Computed values

BaCaAl₄O₈ (Pm, #6), (100)-plane biaxial strain: -2.25% by HSE06 hybrid DFT → maximum distance from Ca to its first-shell neighbors 2.921 Å, relative change in the (100) interplanar spacing 1.274 %
Ca₄Sn₂S₃O₅ (Pm, #6), (001)-plane biaxial strain: -1% by HSE06 hybrid DFT → maximum distance from Ca to its first-shell neighbors 2.752 Å, relative change in the (001) interplanar spacing 0.788 %
SrCaMg2Ag4 (Pmm2) by r2SCAN meta-GGA → maximum distance from Ca to its first-shell neighbors 3.914 Å
Ca₂BiNbO₆ (C2/m, #12), under uniaxial strain of -3% in the [010] direction by HSE06 hybrid DFT → maximum distance from Ca to its first-shell neighbors 2.418 Å, avg. transverse strain εT 0.808 %
SrCaMg₂Zn₂Ge₄ (C222, #21), under uniaxial strain of +2% in the [001] direction by r2SCAN meta-GGA → maximum distance from Ca to its first-shell neighbors 3.526 Å, avg. transverse strain εT -0.548 %
Ca₅MgTe₅S (Cm, #8), (100)-plane biaxial strain: +1.5% by HSE06 hybrid DFT → maximum distance from Ca to its first-shell neighbors 3.344 Å, relative change in the (100) interplanar spacing -1.066 %
Ca4FeNi2C5 (C2/m), +1.5% biaxial strain in the (001) plane by DFT (PBEsol) (remark: not the ground state) → maximum distance from Ca to its first-shell neighbors 3.202 Å, relative change in the (001) interplanar spacing -1.696 %
CaPdSn2 (Cmcm), at 2 GPa by r2SCAN meta-GGA → maximum distance from Ca to its first-shell neighbors 3.554 Å, relative volume variation -2.869 %
Ca₅Pt₄ (C2/m, #12), (001)-plane biaxial strain: +2.25% by r2SCAN meta-GGA → maximum distance from Ca to its first-shell neighbors 3.274 Å, relative change in the (001) interplanar spacing -2.530 %
Ca2Pd2Zn (Immm) by r2SCAN meta-GGA → maximum distance from Ca to its first-shell neighbors 3.678 Å
Ca₃TaO₆ (C2/m, #12), (100)-plane biaxial strain: +4.5% by r2SCAN meta-GGA → maximum distance from Ca to its first-shell neighbors 2.455 Å, relative change in the (100) interplanar spacing -4.072 %
Ca₂In (Pnma, #62), (001)-plane biaxial strain: -1% by r2SCAN meta-GGA → maximum distance from Ca to its first-shell neighbors 3.973 Å, relative change in the (001) interplanar spacing 0.555 %
Ca₂GeS₄ (P2₁/m, #11), under uniaxial strain of -1.2% in the [001] direction by HSE06 hybrid DFT → maximum distance from Ca to its first-shell neighbors 2.972 Å, avg. transverse strain εT 0.330 %
ordered Ba₀.₅Ca₀.₅Pb₂ (Pnma, #62), (010)-plane biaxial strain: +3% by r2SCAN meta-GGA → maximum distance from Ca to its first-shell neighbors 3.913 Å, relative change in the (010) interplanar spacing -2.222 %
BaCa₃Ge₄O₁₂ (Pm, #6), (100)-plane biaxial strain: -2.4% by DFT (PBEsol) → maximum distance from Ca to its first-shell neighbors 2.651 Å, relative change in the (100) interplanar spacing 1.516 %